Computed values

orthorhombic lithium aluminum selenide [Pna2_1]; r2SCAN; largest Pockels coefficient 0.44 pm/V
monoclinic V2PuNa3S6 [C2/m]; r²SCAN shifted to the HSE06 gap; direct absorption at 589 nm 37 per μm